{"formula": "ordered MgSe0.4Te0.6", "sg": "I-4m2, no. 119", "case": "ε_[001] = -1.6%, uniaxial", "xc": "LDA", "computed band gap Eg [eV]": 2.0}
{"formula": "BaPdN (barium palladium nitride)", "sg": "P42/mmc, no. 131", "xc": "HSE06", "computed band gap Eg [eV]": 0.0}
{"formula": "Ti2Pt2TlSb (titanium platinum thallium antimonide)", "sg": "I-42d, no. 122", "xc": "HSE06", "computed minimum direct band gap [eV]": 1.157}
{"formula": "AlIn2NAs2", "sg": "I-4m2, no. 119", "xc": "PET-OMat-S (machine-learned potential)", "lowest optical-branch frequency at the BZ center (negative for an imaginary mode) [cm-1]": 60.88}